{"formula": "a-TiSi2O6", "case": "one He atom, at one cell's bottleneck, in a ring of 3 Ti, 3 Si and 6 O atoms, centred 2.26 Å from the nearest atom of the undisturbed glass, closest contact He to O 2.40 Å", "xc": "rev-vdW-DF2 on r2SCAN+rVV10 geometries", "remark": "not checked against measurements; a learned potential made the glass", "barrier to permeation (highest point of the easiest path through the glass, relative to the free gas) [eV]": 0.30}
{"formula": "a-Nb2O5", "case": "one H2O molecule, diffusion bottleneck in a single cell, its center 1.93 Å from the closest atom of the guest-free glass, closest contact d(H–O) = 1.69 Å", "xc": "rev-vdW-DF2 on r2SCAN+rVV10 geometries", "remark": "not checked against measurements; a learned potential made the glass; for the intact gas, which may also react with the glass", "barrier to permeation (highest point of the easiest path through the glass, relative to the free gas) [eV]": 0.22, "barrier to diffusion (highest point of the easiest path through the glass, relative to the lowest site) [eV]": 1.33}
{"formula": "amorphous MgAl2O4", "case": "one He atom, at one cell's bottleneck, in a ring of 3 Al, 1 Mg and 4 O atoms, centred 1.67 Å from the nearest atom of the undisturbed glass, closest contact He to Al 2.06 Å", "xc": "PBE0-D3(BJ) on r2SCAN+rVV10 geometries", "remark": "not checked against measurements; a learned potential made the glass", "barrier to permeation (highest point of the easiest path through the glass, relative to the free gas) [eV]": 1.39, "barrier to diffusion (highest point of the easiest path through the glass, relative to the lowest site) [eV]": 1.21}
{"formula": "amorphous SnO2", "case": "one He atom, at one cell's bottleneck, in a ring of 5 Sn and 5 O atoms, centred 1.83 Å from the nearest atom of the undisturbed glass, closest contact He to O 2.13 Å", "xc": "rev-vdW-DF2 on r2SCAN+rVV10 geometries", "remark": "not checked against measurements; a learned potential made the glass", "barrier to permeation (highest point of the easiest path through the glass, relative to the free gas) [eV]": 1.13, "barrier to diffusion (highest point of the easiest path through the glass, relative to the lowest site) [eV]": 0.98}
{"formula": "a-InGaZnO4", "case": "one Ne atom, at one cell's bottleneck, in a ring of 2 Ga, 3 In, 1 Zn and 6 O atoms, centred 1.75 Å from the nearest atom of the undisturbed glass, closest contact Ne to O 2.27 Å", "xc": "rev-vdW-DF2 on r2SCAN+rVV10 geometries", "remark": "not checked against measurements; a learned potential made the glass; bonds of the glass change; a lower path may be missing", "barrier to permeation (highest point of the easiest path through the glass, relative to the free gas) [eV]": 2.79, "barrier to diffusion (highest point of the easiest path through the glass, relative to the lowest site) [eV]": 1.95}
{"formula": "a-HfAl2O5", "case": "one triplet O2 molecule, at one cell's bottleneck, in a ring of 6 Al, 1 Hf and 7 O atoms, centred 1.85 Å from the nearest atom of the undisturbed glass, closest contact O to O 2.13 Å", "xc": "PBE0-D3(BJ) on r2SCAN+rVV10 geometries", "remark": "not checked against measurements; a learned potential made the glass; bonds of the glass change; the search can miss sites where the gas takes an electron or reacts; for the intact gas, which may also react with the glass; the gas is partly an ion, which semilocal DFT favours; some of the gas's spin passes to the glass; one of the path's saddles is unconfirmed, so the barrier may be too low; a lower path may be missing", "barrier to permeation (highest point of the easiest path through the glass, relative to the free gas) [eV]": 5.22, "barrier to diffusion (highest point of the easiest path through the glass, relative to the lowest site) [eV]": 3.24}
{"formula": "a-Na2Si2O5", "case": "one N2 molecule, at one cell's bottleneck, in a ring of 3 Na, 3 Si and 6 O atoms, centred 1.04 Å from the nearest atom of the undisturbed glass, closest contact N to Na 2.43 Å", "xc": "rev-vdW-DF2 on r2SCAN+rVV10 geometries", "remark": "not checked against measurements; a learned potential made the glass; bonds of the glass change; a lower path may be missing", "barrier to permeation (highest point of the easiest path through the glass, relative to the free gas) [eV]": 1.61, "barrier to diffusion (highest point of the easiest path through the glass, relative to the lowest site) [eV]": 1.65}
{"formula": "a-TiO2", "case": "one triplet O2 molecule, bottleneck geometry for a single cell: centre to nearest atom of the empty glass 1.75 Å, shortest guest–glass separation O···O 2.00 Å", "xc": "r2SCAN+rVV10", "remark": "not checked against measurements; a learned potential made the glass; bonds of the glass change; the search can miss sites where the gas takes an electron or reacts; what the saddle joins is unconfirmed; the gas is partly an ion, which semilocal DFT favours; some of the gas's spin passes to the glass; a lower path may be missing; the top is approximate, as no saddle converged", "barrier to permeation (highest point of the easiest path through the glass, relative to the free gas) [eV]": 3.48, "barrier to diffusion (highest point of the easiest path through the glass, relative to the lowest site) [eV]": 2.61, "zero-point correction to the barrier to permeation [eV]": 0.06}
{"formula": "a-La2Si2O7", "case": "one Ar atom, diffusion bottleneck in a single cell, its center 1.72 Å from the closest atom of the guest-free glass, closest contact d(Ar–O) = 2.69 Å", "xc": "rev-vdW-DF2 on r2SCAN+rVV10 geometries", "remark": "not checked against measurements; a learned potential made the glass; bonds of the glass change; what the saddle joins is unconfirmed; the top is approximate, as no saddle converged", "barrier to permeation (highest point of the easiest path through the glass, relative to the free gas) [eV]": 2.77, "barrier to diffusion (highest point of the easiest path through the glass, relative to the lowest site) [eV]": 2.81}
{"formula": "a-Hf2Si2O5N2", "case": "one H2 molecule, at one cell's bottleneck, in a ring of 1 Hf, 5 Si, 4 N and 2 O atoms, centred 1.98 Å from the nearest atom of the undisturbed glass, closest contact H to O 2.15 Å", "xc": "r2SCAN+rVV10", "remark": "not checked against measurements; a learned potential made the glass", "barrier to permeation (highest point of the easiest path through the glass, relative to the free gas) [eV]": 0.90, "barrier to diffusion (highest point of the easiest path through the glass, relative to the lowest site) [eV]": 0.91, "zero-point correction to the barrier to permeation [eV]": 0.14}
{"formula": "a-As2Se3", "case": "one NO molecule, diffusion bottleneck in a single cell, its center 2.6 Å from the closest atom of the guest-free glass, closest contact d(N–As) = 2.49 Å", "xc": "rev-vdW-DF2 on r2SCAN+rVV10 geometries", "remark": "not checked against measurements; a learned potential made the glass; the search can miss sites where the gas takes an electron or reacts; the gas only turns or shifts at the saddle; the barrier is only a lower bound for its path", "barrier to permeation (highest point of the easiest path through the glass, relative to the free gas) [eV]": 0.09, "barrier to diffusion (highest point of the easiest path through the glass, relative to the lowest site) [eV]": 0.47}
{"formula": "amorphous Si44O66 (SiOₓ, x = 1.5)", "case": "one Ar atom", "xc": "PBE0-D3(BJ) on r2SCAN+rVV10 geometries", "remark": "not checked against measurements; the glass is a bond-switching model; in some cells the top is approximate, as no saddle converged", "barrier to permeation (highest point of the easiest path through the glass, relative to the free gas, median over 5 cells) [eV]": 1.40, "barrier to diffusion (highest point of the easiest path through the glass, relative to the lowest site, median over 5 cells) [eV]": 1.58}
{"formula": "amorphous Si40O70 (SiOₓ, x = 1.75)", "case": "one NH3 molecule, at one cell's bottleneck, in a ring of 7 Si and 6 O atoms, centred 2.39 Å from the nearest atom of the undisturbed glass, closest contact H to O 2.02 Å", "xc": "PBE0-D3(BJ) on r2SCAN+rVV10 geometries", "remark": "not checked against measurements; the glass is a bond-switching model", "barrier to permeation (highest point of the easiest path through the glass, relative to the free gas) [eV]": 0.35, "barrier to diffusion (highest point of the easiest path through the glass, relative to the lowest site) [eV]": 1.04}
{"formula": "a-GeO2", "case": "one H2 molecule", "xc": "r2SCAN+rVV10", "remark": "not checked against measurements; a learned potential made the glass; in some cells one of the path's saddles is unconfirmed, so the barrier may be too low, or the top is approximate, as no saddle converged", "barrier to permeation (highest point of the easiest path through the glass, relative to the free gas, median over 5 cells) [eV]": 0.21, "barrier to permeation with zero-point energy (highest point of the easiest path through the glass, relative to the free gas, median over 5 cells) [eV]": 0.33, "barrier to diffusion (highest point of the easiest path through the glass, relative to the lowest site, median over 5 cells) [eV]": 0.36, "barrier to diffusion with zero-point energy (highest point of the easiest path through the glass, relative to the lowest site, median over 5 cells) [eV]": 0.41}
{"formula": "a-GeSe", "case": "one H2O molecule, diffusion bottleneck in a single cell, its center 1.66 Å from the closest atom of the guest-free glass, closest contact d(H–Se) = 2.19 Å", "xc": "r2SCAN+rVV10", "remark": "not checked against measurements; a learned potential made the glass; a lower path may be missing", "barrier to permeation (highest point of the easiest path through the glass, relative to the free gas) [eV]": 0.79, "barrier to diffusion (highest point of the easiest path through the glass, relative to the lowest site) [eV]": 1.34, "zero-point correction to the barrier to permeation [eV]": 0.06}
{"formula": "amorphous HfO2", "case": "one triplet O2 molecule, at one cell's bottleneck, in a ring of 4 Hf and 4 O atoms, centred 1.73 Å from the nearest atom of the undisturbed glass, closest contact O to O 2.17 Å", "xc": "r2SCAN on r2SCAN+rVV10 geometries", "remark": "not checked against measurements; a learned potential made the glass; bonds of the glass change; the search can miss sites where the gas takes an electron or reacts; for the intact gas, which may also react with the glass; the gas is partly an ion, which semilocal DFT favours; some of the gas's spin passes to the glass; a lower path may be missing; the top is approximate, as no saddle converged", "barrier to permeation (highest point of the easiest path through the glass, relative to the free gas) [eV]": 3.56, "barrier to diffusion (highest point of the easiest path through the glass, relative to the lowest site) [eV]": 2.85}
{"formula": "a-MgSiO3", "case": "one Ar atom", "xc": "rev-vdW-DF2 on r2SCAN+rVV10 geometries", "remark": "not checked against measurements; a learned potential made the glass; in some cells a lower path may be missing, or one of the path's saddles is unconfirmed, so the barrier may be too low", "barrier to permeation (highest point of the easiest path through the glass, relative to the free gas, median over 5 cells) [eV]": 3.56, "barrier to diffusion (highest point of the easiest path through the glass, relative to the lowest site, median over 5 cells) [eV]": 2.84}
{"formula": "a-Zr2Al2O7", "case": "one Ne atom, at one cell's bottleneck, in a ring of 4 Al, 2 Zr and 6 O atoms, centred 1.69 Å from the nearest atom of the undisturbed glass, closest contact Ne to O 2.23 Å", "xc": "r2SCAN+rVV10", "remark": "not checked against measurements; a learned potential made the glass; bonds of the glass change", "barrier to permeation (highest point of the easiest path through the glass, relative to the free gas) [eV]": 2.51, "barrier to diffusion (highest point of the easiest path through the glass, relative to the lowest site) [eV]": 1.65, "zero-point correction to the barrier to permeation [eV]": 0.04}
{"formula": "amorphous silicon nitride with excess silicon and 13 at.% incorporated H (SiN:H, simulated as Si52N56H16)", "case": "one H2 molecule, bottleneck geometry for a single cell: centre to nearest atom of the empty glass 1.35 Å, shortest guest–glass separation H···H 1.55 Å", "xc": "PBE0-D3(BJ) on r2SCAN+rVV10 geometries", "remark": "not checked against measurements; the glass is a bond-switching model; what the saddle joins is unconfirmed; a lower path may be missing; the top is approximate, as no saddle converged", "barrier to permeation (highest point of the easiest path through the glass, relative to the free gas) [eV]": 1.94, "barrier to diffusion (highest point of the easiest path through the glass, relative to the lowest site) [eV]": 2.09}
{"formula": "a-Y2O3", "case": "one Ar atom", "xc": "r2SCAN on r2SCAN+rVV10 geometries", "remark": "not checked against measurements; a learned potential made the glass; in some cells a lower path may be missing, or the gas only turns or shifts at the saddle, or the barrier is only a lower bound for its path, or one of the path's saddles is unconfirmed, so the barrier may be too low, or what the saddle joins is unconfirmed, or the top is approximate, as no saddle converged", "barrier to permeation (highest point of the easiest path through the glass, relative to the free gas, median over 5 cells) [eV]": 4.15, "barrier to diffusion (highest point of the easiest path through the glass, relative to the lowest site, median over 5 cells) [eV]": 2.82}
{"formula": "a-Y2Si2O7", "case": "one H2 molecule", "xc": "r2SCAN on r2SCAN+rVV10 geometries", "remark": "not checked against measurements; a learned potential made the glass; in some cells a lower path may be missing", "barrier to permeation (highest point of the easiest path through the glass, relative to the free gas, median over 5 cells) [eV]": 1.52, "barrier to diffusion (highest point of the easiest path through the glass, relative to the lowest site, median over 5 cells) [eV]": 1.49}
{"formula": "bond-switch-generated a-SiO2 of normal density", "case": "one Xe atom", "xc": "PBE0-D3(BJ) on r2SCAN+rVV10 geometries", "remark": "not checked against measurements; the glass is a bond-switching model", "barrier to permeation (highest point of the easiest path through the glass, relative to the free gas, median over 5 cells) [eV]": 2.44, "barrier to diffusion (highest point of the easiest path through the glass, relative to the lowest site, median over 5 cells) [eV]": 2.66}
{"formula": "a-Si:H with C_H = 10 at.% (simulation cell: H12Si108)", "case": "one CH4 molecule, at one cell's bottleneck, in a ring of 10 Si atoms, centred 2.05 Å from the nearest atom of the undisturbed glass, closest contact H to Si 1.78 Å", "xc": "r2SCAN+rVV10", "remark": "not checked against measurements; a learned potential made the glass; bonds of the glass change; a lower path may be missing", "barrier to permeation (highest point of the easiest path through the glass, relative to the free gas) [eV]": 5.01, "barrier to diffusion (highest point of the easiest path through the glass, relative to the lowest site) [eV]": 5.17, "zero-point correction to the barrier to permeation [eV]": 0.08}
{"formula": "a-GeSe2", "case": "one HF molecule, diffusion bottleneck in a single cell, its center 2.07 Å from the closest atom of the guest-free glass, closest contact d(H–Se) = 2.05 Å", "xc": "r2SCAN+rVV10", "remark": "not checked against measurements; a learned potential made the glass; a lower path may be missing", "barrier to permeation (highest point of the easiest path through the glass, relative to the free gas) [eV]": 0.15, "barrier to diffusion (highest point of the easiest path through the glass, relative to the lowest site) [eV]": 0.62, "zero-point correction to the barrier to permeation [eV]": 0.04}